PBEsol run on LiPt2Ru [P4/mmm, No. 123] finished: ΔHf = -0.18 eV/atom
LDA run on PbSr4Se5 [I4/m, No. 87] (remark: doubtful: it includes the strain energy of another functional's geometry) finished: ΔHf = -1.78 eV/atom
PBEsol run on In4WHf [F-43m, No. 216] finished: ΔHf = 0.66 eV/atom
LDA run on SrCu2SiS4 [I-42m] (remark: doubtful: it includes the strain energy of another functional's geometry) finished: ΔHf = -0.99 eV/atom
GAM run on Be4CsP3 [P4/mmm, No. 123] finished: ΔHf = 0.11 eV/atom
SCAN+rVV10 run on ZnMgLi2Rb2Se4 [C222, No. 21] finished: ΔHf = -1.36 eV/atom
PET-OMat-S (machine-learned potential) run on Ga2Na2SeTe3 [C2, No. 5] finished: ΔHf = -0.66 eV/atom
BLYP run on PdMo2Nb3 [P4/mmm, No. 123] (remark: doubtful: it includes the strain energy of another functional's geometry) finished: ΔHf = -0.12 eV/atom
r2SCAN run on Ca4Mg4Sn3Ge [I4mm] finished: ΔHf = -0.62 eV/atom
PBEsol run on AlTaTiC [P63mc, No. 186] finished: ΔHf = -0.72 eV/atom
PET-OMat-S (machine-learned potential) run on Ga3Ir4Si [P4/mmm, No. 123] finished: ΔHf = -0.40 eV/atom
HSE06 run on IrCdRbI4Cl2 [C2, No. 5] finished: ΔHf = -0.93 eV/atom
LDA run on SnInI3 [C2/m, No. 12] (remark: doubtful: it includes the strain energy of another functional's geometry) finished: ΔHf = -0.70 eV/atom
r2SCAN run on AlInCu2Pt2Ti2 [P-4m2, No. 115] finished: ΔHf = -0.66 eV/atom
PET-OMAD-S (machine-learned potential) run on ScCuHfS4 [Imma] finished: ΔHf = -1.48 eV/atom
PET-MAD-S 1.6 (machine-learned potential) run on CaN6 [Fddd, No. 70] finished: ΔHf = -0.25 eV/atom [expt.: formation enthalpy 3.5 kcal/mol, or 0.0217 eV/atom (298 K)]